Calculated properties

1. AlCoMoNi (space group Pmmm): PBEsol ΔH_f -0.10 eV atom⁻¹
2. Pb2Mn2S3Te (space group Pm): MACE-MPA-0 (machine-learned potential) (remark: not the ground state) ΔH_f -0.41 eV atom⁻¹
3. SrCu3O4 (space group Cmmm): WC (remark: doubtful) ΔH_f -1.17 eV atom⁻¹
4. SrAg2Zn2 (space group I4/mmm): HSE06 (remark: doubtful: it includes the strain energy of another functional's geometry) ΔH_f -0.18 eV atom⁻¹
5. YAlH6 (space group R-3m): r2SCAN ΔH_f -0.19 eV atom⁻¹
6. double perovskite Ba2ScNbO6 (space group Fm-3m): HSE06 ΔH_f -3.30 eV atom⁻¹
7. Cs4RbCuO2Te (space group P4/mmm): HSE06 (remark: doubtful: it includes the strain energy of another functional's geometry) ΔH_f -1.05 eV atom⁻¹
8. Y6CrIn2N3 (space group C2/m): MACE-MPA-0 (machine-learned potential) ΔH_f -0.88 eV atom⁻¹
9. Zn2STe (space group R3m): BEEF-vdW ΔH_f -0.60 eV atom⁻¹
10. TaTiGe2Si2 (space group C2/m): r2SCAN ΔH_f -0.25 eV atom⁻¹
11. Cd3HgS3Se (space group Amm2): r²SCAN+SOC ΔH_f -0.66 eV atom⁻¹
12. CaAs2 (space group P21/m): MS0 ΔH_f -0.79 eV atom⁻¹
13. NbTi2SiC4 (space group P3m1): MACE-MPA-0 (machine-learned potential) ΔH_f -0.07 eV atom⁻¹
14. HfPbO4 (space group I-4m2): revTPSS ΔH_f -2.15 eV atom⁻¹
15. Mg3Zn2Se5 (space group R-3m): MS0 ΔH_f -0.91 eV atom⁻¹
16. AlNb2C2 (space group Immm): r2SCAN ΔH_f -0.31 eV atom⁻¹
17. PtTe3 (space group P4/mmm): r2SCAN ΔH_f 0.09 eV atom⁻¹
18. Cu4Fe2SiGeS8 (space group Pm): r2SCAN ΔH_f -0.54 eV atom⁻¹
19. NaCd2InS4 (space group I-42m): r²SCAN+D4 ΔH_f -0.98 eV atom⁻¹
20. In2GaAlAs4 (space group P-4m2): PBEsol ΔH_f -0.26 eV atom⁻¹
21. TlYTe2 (space group R3m): vdW-DF3-opt1 ΔH_f -1.05 eV atom⁻¹
22. Ti2Pt (space group I4/mmm): r²SCAN+SOC ΔH_f -0.76 eV atom⁻¹
23. CdHgZn2Se4 (space group Cm): LDA (remark: doubtful: it includes the strain energy of another functional's geometry) ΔH_f -0.46 eV atom⁻¹
24. Ba4SiGe3O12 (space group P1): MACE-MPA-0 (machine-learned potential) ΔH_f -2.61 eV atom⁻¹
25. Zn3PCl3 (space group Pm): BEEF-vdW ΔH_f -0.91 eV atom⁻¹
26. CuBi2MnO6 (space group C2/m): r2SCAN (remark: not the ground state) ΔH_f -1.35 eV atom⁻¹
27. SnHgS2 (space group C2): PBEsol ΔH_f -0.26 eV atom⁻¹
28. PbF3 (space group Fm-3m): vdW-DF3-opt2 (remark: doubtful: it includes the strain energy of another functional's geometry) ΔH_f -2.19 eV atom⁻¹
29. PdCuZn2 (space group Fm-3m): rSCAN ΔH_f -0.33 eV atom⁻¹
30. ZrW2C (space group P63/mmc): PBEsol ΔH_f 0.01 eV atom⁻¹
31. Mo4TeSSe6 (space group Cm): MACE-MPA-0+D3(BJ) (machine-learned potential) ΔH_f -0.67 eV atom⁻¹
32. MgZn3Y2Si4 (space group Fmmm): PET-MAD-S 1.6 (machine-learned potential) ΔH_f -0.40 eV atom⁻¹